Calculated properties

Within r²SCAN, ScWCu2C (P1) is found to have a magnetization M of 0.0 μB per atom.